Compound, System, Theory, Remark, Result
isolated neutral Nb–Cs diatomic system, "collision: head-on, energy: CM frame, electronic state: lowest found", scalar-relativistic PBE0, not checked against measurements, minimum approach distance at an energy of 1000 eV 0.711 Å; minimum approach distance at an energy of 3000 eV 0.509 Å
isolated neutral Sn–Cs diatomic system, "collision: head-on, energy: CM frame, electronic state: lowest found", scalar-relativistic LDA, not checked against measurements, minimum approach distance at an energy of 1000 eV 0.741 Å; minimum approach distance at an energy of 3000 eV 0.533 Å
an isolated pair of neutral Na and Pd atoms, "lowest electronic state found, head-on collision, by centre-of-mass energy", scalar-relativistic MP2, not checked against measurements, minimum approach distance at an energy of 3000 eV 0.3294 Å
isolated neutral Zr–Te diatomic system, "collision: head-on, energy: CM frame, electronic state: lowest found", scalar-relativistic PBE0, not checked against measurements, minimum approach distance at an energy of 1000 eV 0.703 Å; minimum approach distance at an energy of 3000 eV 0.4993 Å